DFT results

Within DFT (r2SCAN), Al replacing Hf near the interface of an amorphous HfO2 layer on amorphous Al2O3 (2.2 Å into the amorphous HfO2 from interface 2, at a site bonded to 6 O) (remark: one site in one model; a metastable level in HSE06; not converged with the cell's size; the same calculation in HSE06 missed its lab check) is found to have an ε(0/-1) − E_VBM, a-HfO2 of 0.65 eV.
an O vacancy with added 2 H near the interface of amorphous HfO2 on amorphous SiO2 (1.5 Å into the amorphous SiO2 from interface 1) was studied in HISS (remark: one site in one model; includes a wider rearrangement of the stack; the same calculation in HSE06 missed its lab check), where its ε(+2/0) − E_VBM, a-HfO2 equals 3.78 eV.